Computed values

hexagonal FeCo₂Ni (space group P-6m2) | PET-OMat-S (machine-learned potential) | K0: 150 GPa
LaTaO4 (space group C2/c) | PBE | K0: 118 GPa